Calculated properties

Compound; Symmetry; Method; Remark; ΔE_mix vs. Fm-3m Cs3GaCl6 and Fm-3m K3GaCl6 [meV atom⁻¹]
GaKCs2Cl6; F-43m; PET-OMat-S (machine-learned potential); doubtful: the cell and its end members may not have kept one structure; 31.79